Computed values

[DFT-r2SCAN] La3CoSn2 (Pnma), 119Sn Mössbauer spectrum: mean isomer shift against CaSnO3 or SnO2 = 1.84 mm/s
[DFT-r2SCAN] Sn₂CuCa (P2₁/m), tin-119 Mössbauer spectra: mean isomer shift against CaSnO3 or SnO2 = 1.94 mm/s
[r2SCAN+rVV10] InSn4Se5 (Immm), 119Sn Mössbauer spectrum: mean isomer shift against CaSnO3 or SnO2 = 3.65 mm/s
[DFT-r2SCAN] CaTa6Sn6 (P6/mmm), 119Sn Mössbauer spectrum: mean isomer shift against CaSnO3 or SnO2 = 1.72 mm/s